Calculated properties

Within HSE06, ZnRh$_5$Mg$_2$B$_2$ (P4/mbm) is found to have a DOS within ~0.4 eV of E$_F$ of 0.252 states/eV per atom.
Within r2SCAN+SOC, a Ti-for-Sc substitution (Ti$_\text{Sc}$) in PtRh$_2$Sc (P4/mmm) (1 of 8 replaced) (remark: doubtful: it includes the strain energy of another functional's geometry) is found to have an energy of substitution of 0.11 eV.
La substituting for Th in Th2Al2C3 (Pnnm) (1 in 8) was studied in AM05 (remark: doubtful: it includes the strain energy of another functional's geometry), where its energy of substitution equals 0.98 eV.
Within SOGGA, Mo substituting for Ta in TaFeGe (P63mc) (1 in 12) is found to have a DOS within ~0.4 eV of E$_F$ of 0.759 states/eV per atom, a spin polarization ratio near the Fermi energy of -37.00 %, a total spin magnetic moment of the cell of 10.23 μ_B and a highest spin magnetic moment among all atomic sites of 0.916 μ_B.
the (110) AlRu$_2$Ti surface (P4/mmm) (film 8.5 angstroms in thickness) was studied in r2SCAN, where its DOS within ~0.2 eV of E$_F$ equals 0.582 states/eV per atom.
Cu$_4$Ge (I4/m) was studied in r2SCAN, where its DOS within ~0.4 eV of E$_F$ equals 0.252 states/eV per atom.
Within r2SCAN+D3(BJ)-ATM, an atomically thin sheet of BiSb$_3$Se$_4$Te$_2$ (Cm) (3 layers thick) is found to have a cleavage energy E$_{cl}$ of 0.24 J m-2.
Within rVV10, an atomically thin sheet of AlGaSeS (P$\bar{3}$m1) (4 layers thick) is found to have a cleavage energy E$_{cl}$ of 0.32 J m-2.
O substituting for F in PtAgF6 (P-31c) (8.33% O) was studied in LDA, where its DOS within ~0.4 eV of E$_F$ equals 0.682 states/eV per atom.
A neutral Hg vacancy (V$_\text{Hg}$) in Al$_2$HgPo$_4$ (I$\bar{4}$) (35 atoms/cell) was studied in HSE06, where its theoretical largest eigenvalue gap in the neighborhood of the Fermi level equals 0.866 eV.
Within r2SCAN+D4, Hg$_2$CdMg$_2$Te$_5$ (C222) is found to have a V/N of 34.3 Å³ per atom.
Within MACE-MPA-0 (machine-learned potential), Zn$_7$Ti$_3$Sc$_3$ (R3m) is found to have a bulk modulus K of 84 GPa.
Within HSE06+D3, BiLaO$_2$Br$_2$ (P4mm) is found to have a median of the optical transition energies of 7.758 eV.
Within r2SCAN+D3(BJ), a sheet of Hf3S2Se3Te (Cm) (2 layers) is found to have an electron affinity of 4.88 eV.
An atomically thin sheet of CuC$_2$NH$_2$Br (P$\bar{1}$) (2 layers thick) was studied in revTPSS, where its electron affinity equals 3.47 eV.
Within r2SCAN, a Hg-for-Al substitution (Hg$_\text{Al}$) (next to 8 Al and 3 Mn) in gamma2-Al$_8$Mn$_5$ (R3m) (1 of 16 replaced) is found to have a DOS within ~0.4 eV of E$_F$ of 0.469 states/eV per atom, a spin polarization ratio near the Fermi energy of -23.93 %, a total spin magnetic moment of the cell of 28.81 μ_B and a highest spin magnetic moment among all atomic sites of 3.329 μ_B.